{"compound": "clean α-Al2O3(0001) surface", "system": "C atom (in C2H6ClSi; bonded to 3 H and Si; C-Si 1.88 Å) of reacted SiMe2Cl2 (split into C2H6ClSi (on O) and Cl (on Al)), surface coverage 0.73 nm⁻²", "method": "r2SCAN+rVV10", "remark": "other products may be lower", "shortest C–H bond length [Å]": 1.09, "maximum C–H bond length [Å]": 1.11, "height z (z = 0 at the top heavy atom of the adsorbate-free surface) [Å]": 2.4}
{"compound": "bixbyite indium(III) oxide", "space_group": "Ia-3", "system": "pair made of substitutional magnesium on the indium site and substitutional magnesium on the indium site, charge 0, on the In site with 6 O at 2.13 to 2.23 Å, atom: Mg with 5 O at 1.98 to 2.15 Å, part of the defect", "method": "PBEsol ΔSCF on r2SCAN geometries", "remark": "such values missed their lab check, which had only other elements; the frozen core may make Mg's shifts 10 to 20% too large", "ΔE_B(Mg 2p) relative to Mg_In (q = -1) [eV]": 0.31}